Ag9In2Sn (space group P2/m)
functional: DFT (PBEsol)
N(E) within ~0.4 eV of EF: 0.290 states/eV per atom